First-principles data

Compound; Symmetry; Case; Method; Result; measured
HgMg₂As₂; P3m1, #156; -; HSE06 hybrid DFT; "photon energy at which the absorption coefficient reaches 10 μm⁻¹ 1.723 eV; reflectivity R(λ = 589 nm) 41.60 %; RI at 589 nm 4.320; extinction coefficient k at 589 nm 1.135; RI at 193 nm 1.205; extinction coefficient k at 193 nm 2.499"; -
Al2SbAs; P-421m; 2 + 2 superlattice; r2SCAN+D4; "photon energy at which the absorption coefficient reaches 10 μm⁻¹ 2.674 eV; reflectivity R(λ = 589 nm) 31.31 %; RI at 589 nm 3.540; extinction coefficient k at 589 nm 0.052; RI at 193 nm 1.212; extinction coefficient k at 193 nm 2.417"; -
ScN; P4₂/mnm, #136; -; B1WC; "photon energy at which the absorption coefficient reaches 10 μm⁻¹ 4.198 eV; reflectivity R(λ = 589 nm) 17.58 %; RI at 589 nm 2.444; extinction coefficient k at 589 nm 0.000; RI at 193 nm 2.450; extinction coefficient k at 193 nm 1.589"; ScN (Fm-3m): refractive index 2.46
chalcopyrite CuBSe₂; -; -; TASK; "photon energy at which the absorption coefficient reaches 10 μm⁻¹ 3.085 eV; reflectivity R(λ = 589 nm) 25.27 %; RI at 589 nm 3.022; extinction coefficient k at 589 nm 0.000; RI at 193 nm 2.648; extinction coefficient k at 193 nm 1.405"; -
GaPO4; I-4; -; r2SCAN meta-GGA; "photon energy at which the absorption coefficient reaches 10 μm⁻¹ 6.910 eV; reflectivity R(λ = 589 nm) 4.656 %; RI at 589 nm 1.550; extinction coefficient k at 589 nm 0.000; RI at 193 nm 1.807; extinction coefficient k at 193 nm 0.020"; GaPO4 (cristobalite type): refractive index 1.56 (at 589 nm)
Al₂S₂Te; I4₁md, #109; -; DFT (PBEsol); "photon energy at which the absorption coefficient reaches 10 μm⁻¹ 2.847 eV; reflectivity R(λ = 589 nm) 23.73 %; RI at 589 nm 2.900; extinction coefficient k at 589 nm 0.000; RI at 193 nm 1.962; extinction coefficient k at 193 nm 2.065"; -
AgTlS; P4/nmm, #129; -; r2SCAN meta-GGA; "photon energy at which the absorption coefficient reaches 10 μm⁻¹ 1.436 eV; reflectivity R(λ = 589 nm) 34.65 %; RI at 589 nm 3.602; extinction coefficient k at 589 nm 0.931; RI at 193 nm 1.705; extinction coefficient k at 193 nm 2.106"; -
KNaTe; P4/nmm; -; sX-LDA; "photon energy at which the absorption coefficient reaches 10 μm⁻¹ 3.375 eV; reflectivity R(λ = 589 nm) 16.31 %; RI at 589 nm 2.355; extinction coefficient k at 589 nm 0.002; RI at 193 nm 1.192; extinction coefficient k at 193 nm 1.613"; -
Ti₂CaSrO₆; P4/mmm, #123; 2 + 2 superlattice; DFT (PBEsol); "photon energy at which the absorption coefficient reaches 10 μm⁻¹ 2.726 eV; reflectivity R(λ = 589 nm) 21.33 %; RI at 589 nm 2.716; extinction coefficient k at 589 nm 0.002; RI at 193 nm 2.067"; -
Mg₄CaBaSb₄; Cmme, #67; 2 + 2 superlattice; PBE0; "photon energy at which the absorption coefficient reaches 10 μm⁻¹ 2.509 eV; reflectivity R(λ = 589 nm) 34.27 %; RI at 589 nm 3.823; extinction coefficient k at 589 nm 0.055; RI at 193 nm 1.111; extinction coefficient k at 193 nm 2.440"; -
TlAgSe; P4/nmm; -; WC; "photon energy at which the absorption coefficient reaches 10 μm⁻¹ 0.903 eV; reflectivity R(λ = 589 nm) 42.20 %; RI at 589 nm 3.922; extinction coefficient k at 589 nm 1.708; RI at 193 nm 1.181; extinction coefficient k at 193 nm 2.021"; -
BiSbNb₂O₈; Cm, #8; 1 + 1 superlattice; DFT (PBEsol); "photon energy at which the absorption coefficient reaches 10 μm⁻¹ 3.163 eV; reflectivity R(λ = 589 nm) 23.82 %; RI at 589 nm 2.907; extinction coefficient k at 589 nm 0.002; RI at 193 nm 1.715; extinction coefficient k at 193 nm 1.742"; -